According to r2SCAN+rVV10, LiGaSnS4 [I-4] has a net moment of 0.00 μB/atom.

At the r2SCAN level, Mn1 Ni1 Zn1 [I4mm] shows an energy of formation of -0.21 eV/atom.

According to r2SCAN, kravtsovite (PdAg2S) has a shear modulus of 15 GPa and a Young's modulus of 43 GPa.

At the RPBE adsorption energies and vibrations in a desorption rate by detailed balance level, the Pt-terminated Pt/Co bilayer supported on Ru(0001) at T = 150 °C shows a desorption temperature of 182 K.

According to PBE, LaPt3Be2 [P6/mmm] has an energy of formation of -0.95 eV/atom.

According to r2SCAN, Li1 Mo2 Na3 O8 [C2/c] has an energy of formation of -2.24 eV/atom.

At the r2SCAN level, Al8 Cu4 La1 [I4/mmm] shows a density of 5.02 g/cm³, a cohesive energy of 4.04 eV/atom and a states at Fermi level of 0.24 per eV per atom.

According to r2SCAN+rVV10, barium hydroxybromide [Pnma] has a hole self-trapping energy of 0.89 eV and a depth of the self-trapped hole's level of 2.65 eV.

At the r2SCAN level, H2 Pd3 [P-3m1] shows a density of 10.26 g/cm³, an energy above competing phases of 42 meV/atom, a cohesive energy of 3.44 eV/atom and a states at Fermi level of 0.31 per eV per atom.

At the r2SCAN+rVV10 level, ThGeSe [I4/mmm] shows an energy of formation of -1.47 eV/atom.

According to r2SCAN, Nd1 Ni1 Ru1 Sb2 [P4/nmm] (remark: 4f moments left out) has a net moment of 0.00 μB/atom.

According to r2SCAN, Cl3 Na5 O2 Rb2 [I4/mmm] has a net moment of 0.00 μB/atom.

At the r2SCAN+rVV10 level, F2 S2 Zn3 [P42/nmc] shows an energy of formation of -1.63 eV/atom.

According to VASP (PBE), 10 um 2H-AlGa3N4 with 2E15/cm3 doping has a breakdown voltage of 2120 V, a peak field at breakdown of 2.32 MV/cm, a log10 of the tunnelling current at breakdown of -4.49 A/cm² and a field at which electrons ionise 10⁴ times per cm of 3.73 MV/cm.

At the r2SCAN+rVV10 level, Ba3PtN [Pnma] shows a volume of 28.3 Å³/atom.

At the VASP (PBEsol) level, CdTe containing 25% MgTe, grown at 700 °C at an anion share of 0 and doped with sodium (10^16.7 cm⁻³) and oxygen (10^17.4 cm⁻³) shows an acceptor level of 0.0892 eV.

At the r2SCAN+rVV10 level, a substitutional P impurity at the S site in Al1 In1 S3 [Cmc21] shows a room-temperature width of the acceptor's emission band of 0.40 eV and a defect's Huang-Rhys factor of 16.8.

At the r2SCAN+rVV10 level, O15 Sr5 Ti4 Zr1 [R-3m] shows a density of 5.20 g/cm³, an energy above competing phases of 16 meV/atom and a cohesive energy of 6.66 eV/atom.

At the HSE (32% exact exchange) level, an impurity atom of tin in the Al40Ga4In4N48 lattice shows an energy over the unstrained binaries of 53 meV per cation.

According to r2SCAN, H at an interstitial site in Ca1 Pd6 Y1 [P4/mmm] has a binding energy of one added H atom of 0.54 eV, a volume that one added H atom takes up of 2.3 Å³ and a change of the cell's net moment with one H atom added of 0.00 μB.

At the r2SCAN+rVV10 level, Rb2Ac2Bi2O [I4/mmm] shows an energy of formation of -1.47 eV/atom.

According to r2SCAN-D4, protonated zinc-substituted AlAsO4 with the CHA topology has a binding of NH3 of 153 kJ/mol, a binding of H2O of 92.9 kJ/mol and a binding of PH3 of 92.0 kJ/mol.

According to r2SCAN, Ga3 Hf3 Nb2 [P63/mcm] has a density of 10.52 g/cm³, an energy above competing phases of -59 meV/atom, a cohesive energy of 5.59 eV/atom and a states at Fermi level of 0.36 per eV per atom.

At the r2SCAN level, Bi3 La1 O6 [P2/c] shows a volume of 18.6 Å³/atom.

According to r2SCAN, In2 N4 Sc2 Ti3 [R-3m] has a net moment of 0.00 μB/atom.

At the r2SCAN level, Pt2 Sb1 Sn1 [P-6m2] shows an energy of formation of -0.53 eV/atom.

At the r2SCAN+D4 level, gallium niobate [C2/m] shows a density of 5.07 g/cm³ and an energy above competing phases of 13 meV/atom.

At the r2SCAN level, Li6 O2 Te1 [Fd-3m] shows a net moment of 0.00 μB/atom.

According to PBE, a (101)-oriented surface of Co1 V1 [P4/mmm] (without spin polarization) has a surface energy of 2.39 J/m2.

At the HSE06 level, TlInO2Cl2 [P2/c] shows a calculated band gap of 2.68 eV.

At the r2SCAN+rVV10 level, a (101)-oriented surface of Ce2 H3 N3 [Pm] shows a surface energy of 0.85 J/m2.

According to r2SCAN, YbPt2Si2 [I4/mmm] has an energy of formation of -1.02 eV/atom.